Calculated properties

- MoN (Pnma), La dopant on a Mo site, chemical-potential range limited by precipitation of the pure elements or by vacancies forming spontaneously, without other compounds as competing phases: optB86b-vdW on r2SCAN geometries (remark: not checked against measurements; the perfect host can distort, which makes this less sure) La impurity formation energy in the Mo-rich limit, referenced to bulk La 1.68 eV, La impurity formation energy in the N-rich limit, referenced to bulk La 0.60 eV
- an extra Ir atom in amorphous SrTiO3, charge +2, Fermi level at mid-gap, mean over cells' lowest sites: HSE06 on r2SCAN geometries (remark: not checked against measurements; a learned potential made the glass) solution energy (atomic Ir reference) -4.46 eV
- W (Im-3m), Y substitutional: optB86b-vdW on r2SCAN geometries (remark: not checked against measurements) solution energy of Y relative to bulk Y 1.78 eV
- an extra Sc atom in organosilicate glass (SiCOH) with one methyl group to each Si, charge 0, mean over cells' lowest sites: r2SCAN+rVV10 on r2SCAN geometries (remark: not checked against measurements; the glass is a bond-switching model) solution energy referenced to bulk Sc 1.21 eV, solution energy (atomic Sc reference) -2.98 eV